{"formula": "Mo(110), with half a layer of O in threefold hollows (2×1)", "case": "surface Mo atom (bonded to O and 10 Mo, and to Zn of the adsorbate; 1.2 Å below the adsorbate-free surface's top heavy atom; one of 2 alike) beside reacted ZnEt2 (split into C2H5Zn (on Mo) and C2H5 (on Mo)), coverage 0.89 per nm²", "xc": "PBEsol ΔSCF on r2SCAN+rVV10 geometries", "remark": "its lab check passed, but had no case like this; other products may be lower", "core-level Mo 3d5/2 binding energy (from the Fermi level, calibrated to one measured line) [eV]": 227.88, "core-level Mo 3d5/2 binding-energy shift (relative to the substrate's own line) [eV]": -0.01}